We ran r2SCAN+rVV10 on a Pca2_1 ZrO2 (101) slab in vacuum (8 cation layers) (polar c axis, coverage of 3 H2O per 37 Å² on each face) (remark: not checked against measurements; it may have no barrier to the lower form; only metastable) and found that its bulk-referenced out-of-plane strain between cation planes 1 and 2 (labeled from the face with positive bound polarization charge) is -9.4 %, its bulk-referenced out-of-plane strain between cation planes 2 and 3 (labeled from the face with positive bound polarization charge) is 2.3 %, its bulk-referenced out-of-plane strain between cation planes 3 and 4 (labeled from the face with positive bound polarization charge) is 1.0 %, its bulk-referenced out-of-plane strain between cation planes 4 and 5 (labeled from the face with positive bound polarization charge) is 0.9 %, its bulk-referenced out-of-plane strain between cation planes 5 and 6 (labeled from the face with positive bound polarization charge) is 1.4 % and its bulk-referenced out-of-plane strain between cation planes 6 and 7 (labeled from the face with positive bound polarization charge) is 0.1 %.
We ran ωB97M-V//ωB97X-D3(BJ) on the gas-phase dissociation BCl2(NHMe)⁺ → BCl(NHMe)⁺ + Cl (remark: not checked against measurements) and found that its fragmentation energy at 0 K is 2.06 eV.
We ran HSE06 (partly with r2SCAN force constants) + T-matrix and Boltzmann transport on Mg at an interstitial site in cubic diamond (carbon) (electrically neutral, 1x10^20 defects/cc) (remark: the same calculation in r2SCAN missed its lab check; from a small supercell, whose images affect the defect strongly) and found that its 200 K lattice thermal conductivity is 1170 W/m-K, its 400 K lattice thermal conductivity is 441 W/m-K and its 600 K lattice thermal conductivity is 363 W/m-K.
When a Ga DB (As_2O back-bonded) near Al2O3/GaAs(001) with Ga termination (0.8 Å into the GaAs from interface 1, the upper cation-terminated (001) face of GaAs against Al2O3, total charge 0, reaction: Ga-H → bare Ga + H in a nearby bond) is calculated with HISS (remark: one path at one site in one model; the bonds that change differ from those named; not checked against measurements), the reaction energy ΔE_r (E_FS − E_IS) is 1.58 eV.
When the isolated neutral Al–V diatomic system (lowest-energy state found, with respect to the isolated atoms) is calculated with scalar-relativistic ωB97M-V (remark: not checked against measurements), the pair interaction energy at an interatomic distance of 0.15 Å is 10384.4 eV, the pair interaction energy at an interatomic distance of 0.2 Å is 5932.8 eV, the pair interaction energy at an interatomic distance of 0.25 Å is 3747.7 eV, the pair interaction energy at an interatomic distance of 0.3 Å is 2563.1 eV, the pair interaction energy at an interatomic distance of 0.35 Å is 1761.5 eV and the pair interaction energy at an interatomic distance of 0.4 Å is 1227.1 eV.
When the gas-phase reaction BCl3(AsH3) → BCl3 + AsH3 is calculated with ωB97M(2)//PBE0-D3(BJ) (remark: this method missed its lab check), the bond-breaking enthalpy at 298 K is -4.6 kJ mol⁻¹.
When the gas-phase reaction InCl2(O2CH) → InCl2 + O2CH is calculated with PBE0-D3(BJ) (remark: not checked against measurements), the bond-breaking enthalpy at 298 K is 367.6 kJ mol⁻¹ and the reaction entropy at 298 K and 1 bar is 185 J/(mol K).
We ran r2SCAN+rVV10 on the reaction Si-H* + SiHCl3 → Si-Cl* + SiH2Cl2 (ligand's swap with surface hydrogen) on Si(100)-(2×1), with one H on each dimer atom (1.18 nm² cell) and found that its TS bond length of the new Si-Cl bond is 2.58 Å, its TS bond length of the new Si-H bond is 1.59 Å, its TS bond length of the scissile Si-H bond is 1.69 Å and its TS bond length of the scissile Si-Cl bond is 2.36 Å.
When an O vacancy (charge +1; the missing O was bonded to 2 Ga and 1 Zn; nearest metals Ga at 1.8 Å, Zn at 2.5 Å, Ga at 2.7 Å, Zn at 3.6 Å and Ga at 3.7 Å) in amorphous Ga-Zn oxide (Ga:Zn = 1:1) is calculated with HSE06 on r2SCAN geometries (remark: not checked against measurements; a learned potential made the glass; this form is never the stable one in HSE06), the RMS field spread σ_B of the whole In, Ga and H EPR hyperfine pattern about its center of gravity is 142.1 mT, the RMS field spread σ_B of the whole In, Ga and H EPR hyperfine pattern about its center of gravity (largest single-nucleus contribution excluded) is 3.5 mT and the normalized participation ratio of the spin density (~160-atom cell) is 0.018.
When the gas-phase reaction SiMe(NMe2)3 + NH3 → SiMe(NH2)(NMe2)2 + HNMe2 is calculated with transition-state theory on r2SCAN-D4//PBE0-D3(BJ) (remark: not checked against measurements; the barrier from the reactants' complex may be much higher), the log10 k_eff (s⁻¹) per molecule at 100 Pa co-reactant pressure and 200 °C is -14.1, the log10 k_eff (s⁻¹) per molecule at 100 Pa co-reactant pressure and 300 °C is -11.3 and the log10 k_eff (s⁻¹) per molecule at 100 Pa co-reactant pressure and 400 °C is -9.3.
When a defect pair of a N substitutional on C and a missing C atom in 3C-silicon carbide (F-43m) (ground-state structure at each charge state q) is calculated with DD-r2SCAN (remark: not checked against measurements), the lowest principal elastic dipole moment at charge +1 and E_F = E_v (positive sign: defect expands the lattice) is -16.0 eV, the P_2 (principal elastic dipole components ordered P_1 ≤ P_2 ≤ P_3, positive = expansive), q = +1, E_F = E_VBM is -14.0 eV and the P_1 in the +1 charge state for E_F = E_v (elastic dipole principal values ordered P_1 ≥ P_2 ≥ P_3, positive for dilatation of the crystal) is 8.3 eV.
When NH3 adsorbed on Mo(110) precovered with 7.1 CO per nm² (1.12 nm² cell) is calculated with rev-vdW-DF2 (remark: this method missed its lab check on clean surfaces), the adsorption energy (negative values indicate binding) is -1.43 eV and the shift in adsorption energy vs. the clean surface (positive if weaker) is -0.32 eV.